Simulation summary

1. NV⁻ in (+0.1, +0.1, 0)%-strained diamond with a back-site Si impurity and ¹³C and ²⁹Si isotope fractions of 0.53% and 10% respectively: r²SCAN hyperfine tensors mean number of nuclear memory spins per centre 0.302